- Ti8C5 (01-12) [R-3m]/InGaAs2 (100) [P-4m2] [zincblende (110)]: r2SCAN+rVV10 (remark: this method failed a lab check: work of separation) interfacial work of separation 1.96 J/m^2
- 1L-WSSe/1L-zirconium diselenide: r2SCAN+rVV10 interface binding energy 15.9 meV/Å², interlayer distance d 3.47 angstrom, interface dipole energy -0.115 eV
- cadmium bromide (0001) [P63mc] [4H polytype]/alumina (0001) [R-3c]: r2SCAN+rVV10 interfacial work of separation 0.325 J/m^2, closest atomic contact across the interface 2.64 angstrom, interface dipole potential -0.544 eV
- magnesium selenide (100) [Fm-3m]/yttrium chromite (001) [Pnma]: r2SCAN+rVV10 interfacial work of separation 1.06 J/m^2, closest atomic contact across the interface 2.05 angstrom, interface dipole potential 0.387 eV